At the r2SCAN+rVV10 level, tetragonal SnBeAg$_2$Se$_4$ (space group I$\bar{4}$2m) (remark: may be too low, without LO-TO splitting) shows a max. phonon frequency of 503 cm^-1. According to r2SCAN+rVV10, monoclinic CH$_3$O$_3$PSn (space group P2$_1$/c) has a max. phonon frequency of 3118 cm^-1, a phonon band centre of 848 cm^-1, a Debye temperature from the first moment of the phonon density of states of 1628 K, a maximum phonon gap of 1567 cm^-1, a zero-point energy (ZPE) of 157.8 meV atom⁻¹ and a gravimetric heat capacity at constant volume (298 K) of 0.563 kJ/(kg K). According to r²SCAN, YAuGe (space group P63mc) (remark: may be too low, without LO-TO splitting) has a max. phonon frequency of 221 cm^-1. According to r2SCAN+rVV10, tetragonal ZnMgBa$_2$As$_4$ (space group I$\bar{4}$m2) (remark: has imaginary modes; may be too low, without LO-TO splitting) has a max. phonon frequency of 317 cm^-1.